DFT results

Compound & Space group & System & Functional & Remark & Result \\
\hline
K4ZrO4 & P-1 & interstitial H & the study of a defect in HSE06 (on r2SCAN+rVV10's structures) & - & defect's acceptor level by HSE06, above the valence-band top 3.43 eV; defect's deepest level by HSE06, from the nearer band edge 1.06 eV; interstitial hydrogen's donor level below the conduction-band bottom, by HSE06 1.06 eV \\
Zr$_{6}$C$_{2}$N & P4$_{2}$/mnm & - & r2SCAN & - & bulk modulus 168 GPa \\
Y$_{2}$IrGe (100) & P2$_{1}$/m & - & r2SCAN & - & work function 3.55 eV \\
Sc$_{2}$CuAl$_{3}$ & R-3m & - & r2SCAN & the magnetic order is undecided & net moment 0.00 μB/atom \\
zircon-type scandium phosphate & I4$_{1}$/amd & - & r2SCAN & - & depth of the self-trapped hole's level 1.37 eV; hole self-trapping energy 0.40 eV \\
Rh3Te4 & C2/m & - & r2SCAN & - & shear modulus 40 GPa; Young's modulus 104 GPa \\
MgHg$_{3}$Te$_{4}$ & I-42m & - & r2SCAN with spin-orbit coupling & - & split-off energy of the valence edge in r2SCAN 0.763 eV; spin splitting at the valence edge in r2SCAN 0.000 meV; linear coefficient of the valence edge's spin splitting in r2SCAN 0.03 eV Å; share of Rashba's pattern in the valence edge's spins in r2SCAN 0.00 %; spin splitting at the conduction edge in r2SCAN 0.000 meV \\
Pb$_{4}$SnTe$_{5}$ (001) & I4/mmm & - & r2SCAN+rVV10 & - & surface energy 0.35 J/m2 \\